DFT results

According to RPBE//rev-vdW-DF2, the dissociation step *CCHCHC(O)CHC → *CHCHC + *CCHCO on the (101̄5) facet of Ru (remark: not checked against measurements) has a reaction energy at infinite separation of the adsorbed species of -0.52 eV.